ordered Hf₀.₅Zr₀.₅O₂ (#65), substitutional carbon impurity at the hafnium site (C_{Hf}), μi = μi(pure element) for every species | r2SCAN with HSE06 band edges (remark: not checked against measurements) | formation energy (EF = Eg/2): 9.91 eV | favoured charge state with the Fermi energy at the middle of the band gap: 0.00 e
am-InGaZnO₄, Zn atom (bonded to 4 O; 2.94 Å from the defect) at an O vacancy holding two H (charge 0; as two H on metals; the missing O was bonded to 3 In and 1 Zn; nearest metals In at 2.1 Å, In at 2.3 Å, Zn at 2.3 Å, In at 2.4 Å and Zn at 2.9 Å) | HSE06 on r2SCAN geometries (remark: such values missed their lab check; a learned potential made the glass; includes a lasting rearrangement of the glass) | electric quadrupole interaction constant C_Q(⁶⁷Zn): 16.8 MHz